When Ni2Ag2In5Bi (11-20) (P3m1) (d_slab = 4.5 Å) is calculated with HISS, the WF is 4.14 eV.
We ran DFT-HSE06 on the (110) surface of GdAg2 (I4/mmm) (13.0 Å film) and found that its WF is 3.45 eV.
We ran DFT-HSE06 on the (10-11) surface of Ca4S3 (R-3m) (10.2 Å film) (remark: doubtful) and found that its WF is 3.78 eV.
We ran TASK on the (100) surface of SrPtAuSn2 (P4/nmm) (4.7 Å film) and found that its WF is 3.19 eV.
We ran DFT-PBEsol on the (100) surface of Mg5Zn4 (I4/mmm) (17.5 Å film) and found that its WF is 3.62 eV.
When the (100) surface plane of LaGe (lanthanum monogermanide) (Cmcm) (d_slab = 11.3 Å) is calculated with DFT-r2SCAN, the WF is 3.43 eV.
We ran DFT-HSE06 on Cs2BiF6 (111) (Fm-3m) (d_slab = 10.7 Å) and found that its WF is 5.79 eV.
When the (110) surface of Ir4Co (I4/m) (8.4 Å film) is calculated with DFT-HSE06 (remark: doubtful), the WF is 5.15 eV.
We ran DFT-r2SCAN on Fe5PtPd4 (101) (P4/mmm) (d_slab = 10.6 Å) and found that its WF is 4.32 eV.
We ran r2SCAN+D3(BJ)-ATM on Sr2Pd2In3 (001) (C2/m) (d_slab = 7.0 Å) and found that its WF is 4.06 eV.
We ran DFT-r2SCAN on Sr2Pd4As3 (100) (I-4m2) (d_slab = 8.5 Å) and found that its WF is 3.88 eV.
We ran rVV10 on a thin (0001)-oriented layer of BaSn3 (ca. 8 Å thick) and found that its WF is 3.69 eV.